At the r²SCAN+rVV10 level, the (0 1 0) surface plane of nitronium tetranitratoaurate in No. 14 shows a γ_surf of 0.2 J/m².